DFT results

According to DD-RSH-CAM, the Cu_Hf defect in orthorhombic hafnium dioxide (Pca2₁) has a nearest-neighbor Cu-O distance (charge state +4) of 1.77 Å, a distance of the Cu atom from the lattice site, charge +4 of 1.08 Å, a nearest-neighbor Cu-O distance (charge state +3) of 1.85 Å, a distance of the Cu atom from the lattice site, charge +3 of 0.97 Å, a nearest-neighbor Cu-O distance (charge state +1) of 1.87 Å and a distance of the Cu atom from the lattice site, charge +1 of 0.46 Å.
According to LDA, a 4-layer stack of InSe in AbbA CaaC AbbA BaaB stacking (atomic planes listed from the bottom, A/B/C for anions and a/b/c for cations) (remark: not checked against measurements) has a V_2 − V_1 (mean electrostatic potential at each layer's atoms, layers numbered from the bottom) of 37.0 mV, a V_3 − V_2 (mean electrostatic potential at each layer's atoms, layers numbered from the bottom) of -19.6 mV and a V_4 − V_3 (mean electrostatic potential at each layer's atoms, layers numbered from the bottom) of -19.3 mV.
According to PBEsol, t-phase (P42/nmc) Hf₀.₅Zr₀.₅O₂ with Al and Ce dopants on 6.25% and 3.12% of the cation sites and compensating vacancies on 1.56% of the O sublattice (relaxed lattice parameters and positions (zero stress), one Zr₁₅Hf₁₄Al₂CeO₆₃ SQS, no configurational averaging) (remark: the same calculation in r2SCAN+rVV10 missed its lab check; the tetragonal cell is distorted, and is tetragonal only on average; the cell is held, and may deform if free) has an average clamped static dielectric constant of 35.8, a smallest principal static relative permittivity, strain-clamped of 21.4, an ε2^S (static, ε1^S ≤ ε2^S ≤ ε3^S, principal values) of 41.0 and a highest principal static relative permittivity at constant strain of 45.1.
According to HSE06, diffusion of the pair of substitutional As and a vacancy on Si sites along the Σ7 (321)[-111] symmetric tilt grain boundary in diamond-cubic Si (with charge 0) (remark: not checked against measurements) has an E(segregated defect) − E(same defect in bulk Si) of -2.52 eV.
At the RPBE//rev-vdW-DF2 level, CH₃C(CH)CH₂* dissociation to CH₃C(CH)CH* + H* on the IrAl(110) surface exposing both Al and Ir (remark: not checked against measurements) shows a ΔE_rxn (species adsorbed separately) of -0.35 eV.
According to r2SCAN+rVV10//rev-vdW-DF2, the formation of MoF₄* and N* from MoNF₄* on the Mo/N-terminated β-Mo₂N(001) slab (remark: this method puts whole depositions too far uphill; may include the slab's own magnetism) has a ΔE_rxn (species adsorbed separately) of -0.52 eV.
According to HSE06 on r2SCAN geometries, an O atom (bonded to 1 In and 3 Zn; 2.76 Å from the defect) at interstitial H (charge -1; as H on metal; nearest metals Zn at 1.6 Å, Zn at 1.8 Å, In at 2.9 Å, Zn at 3.0 Å and In at 3.3 Å) in amorphous In-Ga-Zn oxide (In:Ga:Zn = 1:1:4) (remark: such values missed their lab check; a learned potential made the glass; usually not the lowest form at this charge) has an oxygen-17 quadrupolar coupling C_Q of -2.42 MHz.
At the rev-vdW-DF2 level, the reaction Co(EtCp)2* → Co(EtCp)* + (EtCp)* on Si-terminated CoSi2(111) (remark: this method missed its lab check; the saddle is mainly another motion than the bond's breaking) shows a barrier height from the adsorbed reactant to the transition state of 2.12 eV and a transition-state energy relative to the gas-phase reactant of 0.28 eV.